Compound	Space group	System	Theory	Result
VTlF2	R-3m	(11-20) surface, 9.8 Å film	PBEsol	E_vac − EF 3.22 eV
monoclinic Sn3Ge4	Cm, No. 8	-	SG4	theoretical HOMO-LUMO gap 0.000 eV
tetragonal Hf4Co2CuRh	P4/mmm, No. 123	-	PBEsol+DMFT	max. long-lived d moment (PM state) 0.606 μB; maximum short-time (τ = 0) d-shell moment 1.542 μB; quasiparticle mass enhancement 1/Z 1.484
monoclinic Sc3Ni7P4	C2/m, No. 12	neutral Sc vacancy (16-fold site), 28-atom cell	r2SCAN	average outward breathing displacement of the defect's nearest neighbours -0.011 Å; largest atomic shift in the host crystal 0.079 Å